compound	symmetry	method	remark	result	experimental value
Fe₄(OH)₃Cl₅	#1	DFT-r2SCAN	-	maximum atomic magnetic moment μ_max 3.39 Bohr magnetons; magnetisation μ_0M 0.00 T; ferromagnetic stabilization energy relative to the lowest competing magnetic order -2 meV per magnetic atom	-
Na₂Fe₃O₅	#164	PBE+U	the magnetic order is undecided	maximum atomic magnetic moment μ_max 3.95 Bohr magnetons; magnetisation μ_0M 0.45 T; magnitude of the spin polarization at the Fermi level 58 %; ferromagnetic stabilization energy relative to the lowest competing magnetic order -25 meV per magnetic atom	-
NbCrH₇	#15	DFT-r2SCAN	-	maximum atomic magnetic moment μ_max 2.62 Bohr magnetons; magnetisation μ_0M 0.00 T; ferromagnetic stabilization energy relative to the lowest competing magnetic order -38 meV per magnetic atom	-
Cs3Co2Fe2O8	P1	r2SCAN+U	-	maximum atomic magnetic moment μ_max 3.63 Bohr magnetons; magnetisation μ_0M 0.04 T; ferromagnetic stabilization energy relative to the lowest competing magnetic order -426 meV per magnetic atom	-
CaMn2O4	Pbcm	r2SCAN+U	-	maximum atomic magnetic moment μ_max 3.30 Bohr magnetons; magnetisation μ_0M 0.00 T; ferromagnetic stabilization energy relative to the lowest competing magnetic order -33 meV per magnetic atom	ordered moment = 3.6 μB (orthorhombic, for Mn, 4.2 K)
Sc3Mn2Co4Sb5	P-4	DFT-r2SCAN	-	maximum atomic magnetic moment μ_max 3.96 Bohr magnetons; magnetisation μ_0M 0.21 T; magnitude of the spin polarization at the Fermi level 58 %; ferromagnetic stabilization energy relative to the lowest competing magnetic order 13 meV per magnetic atom	-
VMn₂Co₃As₃	#38	DFT-r2SCAN	-	maximum atomic magnetic moment μ_max 3.75 Bohr magnetons; magnetisation μ_0M 0.00 T; magnitude of the spin polarization at the Fermi level 0.0 %; ferromagnetic stabilization energy relative to the lowest competing magnetic order -9 meV per magnetic atom	-
LiFe(AsO₄)(OH)	#2	r2SCAN+U+rVV10	-	maximum atomic magnetic moment μ_max 4.06 Bohr magnetons; magnetisation μ_0M 0.00 T; ferromagnetic stabilization energy relative to the lowest competing magnetic order -47 meV per magnetic atom	-
ordered W₀.₅Mo₀.₅Cl₃	#163	r2SCAN+U+rVV10	-	maximum atomic magnetic moment μ_max 2.12 Bohr magnetons; magnetisation μ_0M 0.00 T; ferromagnetic stabilization energy relative to the lowest competing magnetic order -27 meV per magnetic atom	-
Eu₂CuGaSn₂	#156	r2SCAN+rVV10	the magnetic order is undecided	maximum atomic magnetic moment μ_max 6.82 Bohr magnetons; magnetisation μ_0M 1.11 T; magnitude of the spin polarization at the Fermi level 60 %; ferromagnetic stabilization energy relative to the lowest competing magnetic order 1.4 meV per magnetic atom	-
Ni₃TeI₅	#157	DFT-r2SCAN	-	maximum atomic magnetic moment μ_max 1.35 Bohr magnetons; magnetisation μ_0M 0.00 T; ferromagnetic stabilization energy relative to the lowest competing magnetic order -11.5 meV per magnetic atom	-
α-iron(II) sulphate	-	r2SCAN+U	-	maximum atomic magnetic moment μ_max 3.46 Bohr magnetons; magnetisation μ_0M 0.00 T; ferromagnetic stabilization energy relative to the lowest competing magnetic order -6 meV per magnetic atom	ordered moment = 4.1 μB (orthorhombic, for Fe, 4.2 K)